Computed values

* trivalent germanium center back-bonded to three silicon atoms near the SiO2/Si0.75Ge0.25(001) interface (relaxed Si0.75Ge0.25), 0.5 Å into the Si0.75Ge0.25 from interface 2, total charge +1, reaction: Ge-H + H in a bond of the channel → bare Ge + H2: r2SCAN meta-GGA (remark: one path at one site in one model; the same calculation in HSE06 missed its lab check) transition state energy (E_TS) with respect to the isolated neutral DB, gaseous H2 and a hole at the Si0.75Ge0.25 valence band edge 1.22 eV, relative energy of the final state (zero = isolated neutral dangling bond + H2 gas + hole at E_V of Si0.75Ge0.25) 0.38 eV